First-principles data

PBEsol on r2SCAN+rVV10 geometries run on a free-standing (112) film of 8 cation layers cut from tetragonal (P42/nmc) HfO2, indexed on a 3.6 × 3.6 × 5.2 Å cell, with 1 × (O replaced by NH) on each face per 36 Å² cell (remark: not checked against measurements; it may have no barrier to the lower form; sensitive to the arrangement of H; only metastable) finished: abs. face-to-face vacuum-level offset = 0.00 eV
LDA on r2SCAN+rVV10 geometries run on unsupported (001) slab of rutile TiO2 (space group P42/mnm) containing 10 cation layers, 2×2 supercell, 2 NH3 adsorbed on each surface per 84 Å² cell (remark: not checked against measurements; sensitive to the arrangement of H) finished: abs. face-to-face vacuum-level offset = 0.00 eV
LDA on r2SCAN+rVV10 geometries run on slab model of the orthorhombic Pca21 ZrO2 (010) surface (free-standing, 6 cation layers), polar axis [001], HF-covered surfaces (2 HF/27 Å² each) (remark: not checked against measurements; sensitive to the arrangement of H) finished: abs. face-to-face vacuum-level offset = 0.14 eV
HSE06 on r2SCAN+rVV10 geometries run on M-phase (P21/c) Hf0.5Zr0.5O2 (001) film with 6 layers of metal ions and vacuum on both sides, interleaved Hf and Zr planes, top and bottom surfaces each with 1 NH3 adsorbed per 27 Å² cell (remark: not checked against measurements; sensitive to the arrangement of H) finished: abs. face-to-face vacuum-level offset = 0.15 eV, ionization energy shift with respect to the bare film (referenced to the bulk band edge, average of both faces) = -1.17 eV
r2SCAN on r2SCAN+rVV10 geometries run on free-standing (110)-cut slab of CaF₂-type CeO2 (Fm-3m) containing 8 cation planes, H2O uptake: 6 per 42 Å² per face (remark: not checked against measurements; some molecules are loosely bound and turn easily; sensitive to the arrangement of H) finished: abs. face-to-face vacuum-level offset = 0.00 eV